First-principles data

- MnFe2Ni5 (Cmmm): MACE-MPA-0 (machine-learned potential) lowest zone-centre optic mode frequency (negative when imaginary) 127.3 cm^-1
- C₅H₅ClIN (P2₁/m, No. 11), -2.25% uniaxial strain along [001], other dimensions held: HSE06+D3 theoretical Eg (direct) 3.149 eV, direction-averaged hole mass mh (harmonic mean) 3.047 m_0
- In₃Ni₅ (Cmmm, No. 65): HSE06 cell volume per atom 13.9 A^3/atom
- Ru₂LaSrSi₂ (P4mm, No. 99): r²SCAN+SOC cell volume per atom 22.5 A^3/atom